Computed values

| compound | symmetry | functional | average DOS within approximately ±0.2 eV of the Fermi level [states/eV per atom] | average v_F [10⁵ m/s] |
|---|---|---|---|---|
| rock-salt lanthanum monotelluride | Fm3̄m | r2SCAN+D3(BJ) | 0.673 | 6.739 |